{"formula": "Mg₃ZnO₄ (100)", "sg": "P4/nmm, tetragonal", "case": "4.5 Å film", "xc": "HSE06 hybrid DFT", "avg. NN distance rNN [Å]": 2.052, "separation of the film's two opposite outermost atomic planes [Å]": 2.927, "min. internuclear distance [Å]": 2.023}
{"formula": "In₂BiTe (001)", "sg": "Cmcm, orthorhombic", "case": "12.4 Å film", "xc": "r2SCAN meta-GGA", "avg. NN distance rNN [Å]": 2.949, "separation of the film's two opposite outermost atomic planes [Å]": 10.14, "min. internuclear distance [Å]": 2.883}
{"formula": "PrRh₂Si₂ (100)", "sg": "I4/mmm, tetragonal", "case": "4.0 Å film", "xc": "DFT (PBEsol)", "avg. NN distance rNN [Å]": 2.445, "separation of the film's two opposite outermost atomic planes [Å]": 2.225, "min. internuclear distance [Å]": 2.321}
{"formula": "NbRu₂NiAl₂ (010)", "sg": "Amm2, orthorhombic", "case": "6.3 Å film", "xc": "r2SCAN meta-GGA", "avg. NN distance rNN [Å]": 2.545, "separation of the film's two opposite outermost atomic planes [Å]": 4.407, "min. internuclear distance [Å]": 2.458}
{"formula": "Fe₂Si (101̄0)", "sg": "P6̄2m, hexagonal", "case": "11.1 Å film", "xc": "r2SCAN meta-GGA", "avg. NN distance rNN [Å]": 2.345, "separation of the film's two opposite outermost atomic planes [Å]": 9.454, "min. internuclear distance [Å]": 2.264}
{"formula": "HgPtCl₆", "sg": "C2/m, monoclinic", "case": "nanosheet, 2 layers", "xc": "HSE06+D3", "avg. NN distance rNN [Å]": 2.349, "separation of the outermost nuclei along the surface normal [Å]": 8.633, "average spacing between adjacent layers [Å]": 5.379}
{"formula": "Sc₂HfCu", "case": "(110) slab, about 9 Å thick (on the ordered crystal's own axes), with Ag for the outermost Cu", "xc": "DFT (PBEsol)", "avg. NN distance rNN [Å]": 2.805, "separation of the outermost nuclei along the surface normal [Å]": 6.684, "nearest-neighbour separation between a substitutional atom and the host film [Å]": 2.815}
{"formula": "Zr4CuGa", "sg": "P4/mcc", "case": "(101) surface, 8.1 Å film", "xc": "r2SCAN meta-GGA", "avg. NN distance rNN [Å]": 2.721, "separation of the film's two opposite outermost atomic planes [Å]": 6.720, "min. internuclear distance [Å]": 2.531}
{"formula": "TiRhAs (110)", "sg": "F4̄3m, cubic", "case": "8.2 Å film", "xc": "r2SCAN meta-GGA", "avg. NN distance rNN [Å]": 2.460, "separation of the film's two opposite outermost atomic planes [Å]": 6.412, "min. internuclear distance [Å]": 2.408}
{"formula": "CmCl3", "sg": "P63/m", "case": "(10-10) surface, 6.4 Å film", "xc": "DFT (PBEsol)", "avg. NN distance rNN [Å]": 2.794, "separation of the film's two opposite outermost atomic planes [Å]": 5.251, "min. internuclear distance [Å]": 2.763}
{"formula": "CaMg₅Sn₆", "case": "(010) slab, about 14 Å thick ({110} on the underlying tetragonal axes), with Zn for the outermost Mg", "xc": "DFT (PBEsol)", "avg. NN distance rNN [Å]": 3.021, "separation of the outermost nuclei along the surface normal [Å]": 11.84, "nearest-neighbour separation between a substitutional atom and the host film [Å]": 2.910}
{"formula": "MgFeRhPt (110)", "sg": "F4̄3m, cubic", "case": "8.6 Å film", "xc": "r2SCAN meta-GGA", "avg. NN distance rNN [Å]": 2.582, "separation of the film's two opposite outermost atomic planes [Å]": 7.106, "min. internuclear distance [Å]": 2.526}
{"formula": "LiGaPb₂O₆ (101̄0)", "sg": "P3̄1m, trigonal", "case": "9.3 Å film", "xc": "r2SCAN meta-GGA", "avg. NN distance rNN [Å]": 1.934, "separation of the film's two opposite outermost atomic planes [Å]": 8.529, "min. internuclear distance [Å]": 1.882}
{"formula": "Ba₂Au₆ZnGa (101̄0)", "sg": "R3̄m, rhombohedral", "case": "7.9 Å film", "xc": "r2SCAN meta-GGA", "avg. NN distance rNN [Å]": 2.709, "separation of the film's two opposite outermost atomic planes [Å]": 6.947, "min. internuclear distance [Å]": 2.527}
{"formula": "TiCu₂", "case": "(101̄0) slab, about 7 Å thick, with Ag for the outermost Cu", "xc": "DFT (PBEsol)", "avg. NN distance rNN [Å]": 2.491, "separation of the outermost nuclei along the surface normal [Å]": 6.543, "nearest-neighbour separation between a substitutional atom and the host film [Å]": 2.640}
{"formula": "CaMgNi₂In₄ (010)", "sg": "Amm2, orthorhombic", "case": "4.2 Å film", "xc": "r2SCAN meta-GGA", "avg. NN distance rNN [Å]": 2.567, "separation of the film's two opposite outermost atomic planes [Å]": 2.962, "min. internuclear distance [Å]": 2.527}
{"formula": "Mo₂AlC (112̄0)", "sg": "R3m, rhombohedral", "case": "6.0 Å film", "xc": "r2SCAN meta-GGA", "avg. NN distance rNN [Å]": 2.189, "separation of the film's two opposite outermost atomic planes [Å]": 4.805, "min. internuclear distance [Å]": 1.975}
{"formula": "PdPtGe (101̄0)", "sg": "P6₃mc, hexagonal", "case": "7.1 Å film", "xc": "r2SCAN meta-GGA", "avg. NN distance rNN [Å]": 2.443, "separation of the film's two opposite outermost atomic planes [Å]": 5.909, "min. internuclear distance [Å]": 2.356}
{"formula": "Mo4Cr5", "sg": "I4/mmm", "case": "(110) surface, 12.6 Å film", "xc": "r2SCAN meta-GGA", "avg. NN distance rNN [Å]": 2.486, "separation of the film's two opposite outermost atomic planes [Å]": 10.41, "min. internuclear distance [Å]": 2.360}
{"formula": "Rh2Pt", "sg": "Pnma", "case": "(100) surface, 10.8 Å film", "xc": "r2SCAN meta-GGA", "avg. NN distance rNN [Å]": 2.624, "separation of the film's two opposite outermost atomic planes [Å]": 9.248, "min. internuclear distance [Å]": 2.577}
{"formula": "Ca₃Y (100)", "sg": "P4/nmm, tetragonal", "case": "9.4 Å film", "xc": "r2SCAN meta-GGA", "avg. NN distance rNN [Å]": 3.676, "separation of the film's two opposite outermost atomic planes [Å]": 7.913, "min. internuclear distance [Å]": 3.361}
{"formula": "Nb₄WSi₃ (101)", "sg": "I4/mcm, tetragonal", "case": "4.5 Å film", "xc": "r2SCAN meta-GGA", "avg. NN distance rNN [Å]": 2.563, "separation of the film's two opposite outermost atomic planes [Å]": 2.875, "min. internuclear distance [Å]": 2.405}
{"formula": "Y₃Te₂Se (110)", "sg": "I4/mmm, tetragonal", "case": "5.9 Å film", "xc": "r2SCAN meta-GGA", "avg. NN distance rNN [Å]": 2.951, "separation of the film's two opposite outermost atomic planes [Å]": 3.808, "min. internuclear distance [Å]": 2.871}
{"formula": "PtGeS (100)", "sg": "Pca2₁, orthorhombic", "case": "11.7 Å film", "xc": "r2SCAN meta-GGA", "avg. NN distance rNN [Å]": 2.330, "separation of the film's two opposite outermost atomic planes [Å]": 10.30, "min. internuclear distance [Å]": 2.285}